Calculated properties

Crystal  Space group  expt.  Method  Result
Ag2HfCl6 (silver hafnium chloride)  R-3  -  PBEsol  elastic tensor component C33 33.19 GPa; elastic tensor component C44 6.86 GPa; isotropic Poisson ratio (VRH) 0.316; polycrystalline longitudinal elastic wave velocity vl 2.244 km s⁻¹; transverse elastic wave velocity in the polycrystal 1.165 km s⁻¹; Debye temperature from elastic wave velocities 134.0 K
MgLaNi2Bi2 intermetallic  P-3m1  -  HSE06  elastic tensor component C33 111.9 GPa; elastic tensor component C44 31.59 GPa; isotropic Poisson ratio (VRH) 0.329; polycrystalline longitudinal elastic wave velocity vl 3.692 km s⁻¹; transverse elastic wave velocity in the polycrystal 1.863 km s⁻¹; Debye temperature from elastic wave velocities 224.2 K
LaRuRhAs2  I-4m2  -  PBEsol  elastic tensor component C33 108.1 GPa; elastic tensor component C44 35.26 GPa; directionally averaged bare plasma frequency 3.608 eV; ħω_p,ab 3.395 eV; Drude plasma energy ħω_p along the c axis 4.002 eV; direction-averaged ρλ 17.86 10⁻¹⁶ Ω m²
TiZrIn intermetallic  P63/mmc  -  PBEsol  elastic tensor component C33 182.0 GPa; elastic tensor component C44 57.00 GPa; directionally averaged bare plasma frequency 3.568 eV; ħω_p,ab 2.720 eV; Drude plasma energy ħω_p along the c axis 4.836 eV; direction-averaged ρλ 11.77 10⁻¹⁶ Ω m²
LuCoSi (lutetium cobalt silicide)  P4/nmm  -  PBEsol  elastic tensor component C33 142.2 GPa; elastic tensor component C44 72.76 GPa; isotropic Poisson ratio (VRH) 0.263; polycrystalline longitudinal elastic wave velocity vl 4.757 km s⁻¹; transverse elastic wave velocity in the polycrystal 2.699 km s⁻¹; Debye temperature from elastic wave velocities 355.7 K
Ga2GeS  I-42d  -  PBEsol  elastic tensor component C33 95.79 GPa; elastic tensor component C44 44.45 GPa; isotropic Poisson ratio (VRH) 0.265; polycrystalline longitudinal elastic wave velocity vl 4.837 km s⁻¹; transverse elastic wave velocity in the polycrystal 2.736 km s⁻¹; Debye temperature from elastic wave velocities 323.8 K
Mg4Co intermetallic  I4/m  -  PBEsol  elastic tensor component C33 122.2 GPa; elastic tensor component C44 52.94 GPa; isotropic Poisson ratio (VRH) 0.217; polycrystalline longitudinal elastic wave velocity vl 5.841 km s⁻¹; transverse elastic wave velocity in the polycrystal 3.513 km s⁻¹; Debye temperature from elastic wave velocities 439.1 K
V2Ru intermetallic  P-3m1  -  PBEsol  elastic tensor component C33 386.2 GPa; elastic tensor component C44 139.2 GPa; isotropic Poisson ratio (VRH) 0.305; polycrystalline longitudinal elastic wave velocity vl 6.893 km s⁻¹; transverse elastic wave velocity in the polycrystal 3.654 km s⁻¹; Debye temperature from elastic wave velocities 517.6 K
MgHfAu2Si2 (magnesium hafnium gold silicide)  P-6m2  -  PBEsol  elastic tensor component C33 168.8 GPa; elastic tensor component C44 69.91 GPa; isotropic Poisson ratio (VRH) 0.270; polycrystalline longitudinal elastic wave velocity vl 4.559 km s⁻¹; transverse elastic wave velocity in the polycrystal 2.558 km s⁻¹; Debye temperature from elastic wave velocities 329.3 K
PbSi2CGe2  P3m1  -  HSE06  elastic tensor component C33 195.8 GPa; elastic tensor component C44 50.69 GPa; isotropic Poisson ratio (VRH) 0.213; polycrystalline longitudinal elastic wave velocity vl 5.372 km s⁻¹; transverse elastic wave velocity in the polycrystal 3.244 km s⁻¹; Debye temperature from elastic wave velocities 391.7 K
ZrPt2O6 (zirconium platinum oxide)  P-31m  -  PBEsol  elastic tensor component C33 209.6 GPa; elastic tensor component C44 127.9 GPa; isotropic Poisson ratio (VRH) 0.323; polycrystalline longitudinal elastic wave velocity vl 6.012 km s⁻¹; transverse elastic wave velocity in the polycrystal 3.077 km s⁻¹; Debye temperature from elastic wave velocities 456.0 K
Bi2Se3  R-3c  Bi2Se3 (R-3m): Debye temperature = 180 K  PBEsol  elastic tensor component C33 56.87 GPa; elastic tensor component C44 12.65 GPa; isotropic Poisson ratio (VRH) 0.409; polycrystalline longitudinal elastic wave velocity vl 2.947 km s⁻¹; transverse elastic wave velocity in the polycrystal 1.158 km s⁻¹; Debye temperature from elastic wave velocities 124.7 K
SnGeBi2Te5  R3m  -  rVV10  elastic tensor component C33 40.38 GPa; elastic tensor component C44 9.71 GPa; isotropic Poisson ratio (VRH) 0.314
Li2InO2F  P-3m1  -  PBEsol  elastic tensor component C33 127.1 GPa; elastic tensor component C44 34.59 GPa; isotropic Poisson ratio (VRH) 0.286; polycrystalline longitudinal elastic wave velocity vl 5.474 km s⁻¹; transverse elastic wave velocity in the polycrystal 2.998 km s⁻¹; Debye temperature from elastic wave velocities 459.1 K
Na2BaS2  I4/mmm  -  WC  elastic tensor component C33 83.10 GPa; elastic tensor component C44 8.15 GPa; isotropic Poisson ratio (VRH) 0.326; polycrystalline longitudinal elastic wave velocity vl 4.173 km s⁻¹; transverse elastic wave velocity in the polycrystal 2.121 km s⁻¹; Debye temperature from elastic wave velocities 244.7 K
Ti3Nb3C4Si2  P3m1  -  PBEsol  elastic tensor component C33 346.4 GPa; elastic tensor component C44 178.2 GPa; isotropic Poisson ratio (VRH) 0.235; polycrystalline longitudinal elastic wave velocity vl 8.238 km s⁻¹; transverse elastic wave velocity in the polycrystal 4.846 km s⁻¹; Debye temperature from elastic wave velocities 693.0 K